DFT results

Mo$_2$W (P-1), +1.5% biaxial strain in the (010) plane by r2SCAN => V/N 16.0 Å³ per atom
Al$_3$As$_5$GaTl (Imm2) by PBEsol => V/N 24.1 Å³ per atom
WAlO4 (C2/m), +2% biaxial strain in the (001) plane, other dimensions held by LDA => calculated band gap 0.98 eV
RhClBr2 (C2/m, monoclinic) by rVV10 => ΔE$_f$ -0.77 eV/atom
MgO$_3$Pd$_2$ (Immm) by PBEsol+DMFT => highest long-lived on-site d-electron moment in the paramagnetic (PM) phase 1.602 μ_B, highest instantaneous on-site magnetic moment of the d electrons 1.703 μ_B
As$_4$Ba$_3$Cu$_2$Mg$_2$ (P-3m1) by PBEsol => min. optical phonon freq. at Γ (imag. as negative) 47.75 cm⁻¹
SrZrSeO6 (P312) by MACE-MPA-0 (machine-learned potential) => B$_0$ 86 GPa
CuNb$_4$Sc (P4/mmm) by rVV10 => average DOS within approximately ±0.2 eV of the Fermi level 1.086 states/eV per atom
BiIn$_2$SbTe$_6$ (Pm), +3% biaxial strain in the (001) plane, other dimensions held by rVV10 (remark: doubtful: the gap is so narrow that the bands may be crossed or inverted) => calculated band gap 0.06 eV
C$_2$HfTa$_2$ (Immm) by r2SCAN => average DOS within approximately ±0.4 eV of the Fermi level 0.293 states/eV per atom, ω$_{max}$(Γ) of the simulation cell 713.6 cm⁻¹
Ru5Pt3 (P-6m2) by PBEsol => average DOS within approximately ±0.2 eV of the Fermi level 1.093 states/eV per atom, isotropic shear modulus μ (Hill approximation) 104.4 GPa, E$_{Hill}$ 282.1 GPa, C$_{11}$ 552.1 GPa, C$_{12}$ 208.3 GPa, C$_{13}$ 203.9 GPa
Pd4AuSn (C2/m), +0.75% uniaxial strain along [001] by r2SCAN (remark: without LO-TO splitting) => top zone-centre optical mode 195 cm⁻¹